DFT results

1. IGZO (InGaZnO4) [P2/m], point defect V_{O}, Ga and Zn ordered in rows, charge 0, on the O site with 2 Ga at 1.88 to 2.15 Å and 2 Zn at 1.97 Å, atom: Zn with 4 O at 2.01 to 2.28 Å, 1.7 Å from the defect: r²SCAN ΔSCF (remark: such values missed their lab check, which had only other elements) core-level Zn 2p binding-energy shift (relative to the perfect crystal) 0.18 eV, initial-state part of the Zn 2p shift (relative to the perfect crystal) 0.80 eV, final-state (screening) part of the Zn 2p shift (relative to the perfect crystal) -0.62 eV